First-principles data

4H-SiC, Ni_Si, 4H polytype, charge -1, spin 3/2, on the hexagonal site of Si, about C3v symmetry, nucleus: C with 3 Si at 1.84 to 1.85 Å and 1 Ni at 1.99 Å, 1.99 Å from the atom with the most spin; DD-PBE0 on HSE06 geometries; isotropic ¹³C hyperfine coupling a 16.4 MHz; axial ¹³C hyperfine coupling b (A∥ = a + 2b) 5.46 MHz; net spin on the atom (in its Voronoi cell) 0.196 electrons